Calculated properties

Si(110) surface with all other surface sites capped by H, reaction Si3H8(g) → Si2H5* + SiH3* (dissociative adsorption) at two bonded surface atoms (bare Si and bare Si), 1.25 nm² surface cell / r²SCAN+rVV10 / Si-Si distance at the transition state (a bond that the reaction forms, shorter of two) 2.53 Å / Si-Si distance at the transition state (a bond that the reaction forms, longer of two) 2.56 Å / Si-Si distance at the transition state (a bond that the reaction breaks) 2.48 Å / lower bound on the transition state's imaginary frequency 190 cm-1